Simulation summary

formula	space group	case	theory	remark	surface energy [J/m2]
Ag2InGaTe4	I-42m	(100) surface, 12.5 Å film	r²SCAN	-	0.49
Pd6Ga8Al	No. 148	(10-11) surface, 11.7 Å film	r2SCAN+SOC	doubtful: it includes the strain energy of another functional's geometry	1.31